Computed values

rhombohedral Y8PTe3Se3 [R-3m] by r2SCAN+rVV10 → states at the Fermi level per eV per atom of its element (Y 4d) 0.55, states at the Fermi level per eV per atom of its element (P 3p) 0.025, states at the Fermi level per eV per atom of its element (Te 5s) 0.003, states at the Fermi level per eV per atom of its element (Te 5p) 0.063, states at the Fermi level per eV per atom of its element (Se 4p) 0.045
monoclinic PaTiO4 [P2/c] by DFT-r2SCAN → mean spins with what they induce (Ti) 1 μB
Rb4AuO4 [I4/m] by DFT-r2SCAN → volume 21.1 Å³ per atom
V2WMo [P4/mmm] by DFT-r2SCAN → mean Bader basin volume (V) 10.4 Å³, mean Bader basin volume (W) 19.2 Å³, mean Bader basin volume (Mo) 17.4 Å³
NiPd6Al2 [Fmmm] by DFT-r2SCAN → nearest neighbours (Pd–Al) 2.52 Å, nearest neighbours (Ni–Pd) 2.58 Å
monoclinic Zr2TiNi2Pd2As4 [Pm] by DFT-r2SCAN → electrons per atom (filled shells, Zr 4d) 3.1, band centre from the Fermi level (filled shells, Zr 4d) -2.95 eV, electrons per atom (filled shells, Ti 3d) 2.9, band centre from the Fermi level (filled shells, Ti 3d) -2.24 eV, electrons per atom (filled shells, Ni 3d) 8.9, band centre from the Fermi level (filled shells, Ni 3d) -1.99 eV
orthorhombic Tb2Ni2Zn [Immm] by DFT-r2SCAN → absorption of a small sphere in water (400 to 700 nm) 15 μm²/μm³, absorption of a small sphere in water (700 to 1350 nm) 5.3 μm²/μm³
cubic Mg2PtCu [Fm-3m] by DFT-r2SCAN → reflectance (450 nm) 69 %, reflectance (550 nm) 61 %, reflectance (633 nm) 74 %, reflectance (650 nm) 77 %
cubic Mg3TiCo2 [Fd-3m] by DFT-r2SCAN → plasma frequency 2.04 eV, rms Fermi velocity 2.23 ×10⁵ m/s, resistivity times mean free path 28.6 ×10⁻¹⁶ Ω m²
orthorhombic Y6NiPd [Pmc21] by DFT-r2SCAN → volume 27.5 Å³ per atom
tetragonal ScMgNi [I4mm] by DFT-r2SCAN → colour CIELAB (L*) 72, colour CIELAB (a*) 6, colour CIELAB (b*) -7, colour CIELAB (C*) 9
tetragonal Dy4Co3Ga16 [P4/mmm] by DFT-r2SCAN → permittivity at 633 nm (ε1) 5.6, permittivity at 633 nm (ε2) 31